Simulation summary

Crystal	Symmetry	Functional	E_f [eV/atom]
AlCuTi₂	Pmmm	PET-MAD-S 1.6 (machine-learned potential)	-0.25
GaTlSSe	R3m	PBE	-0.50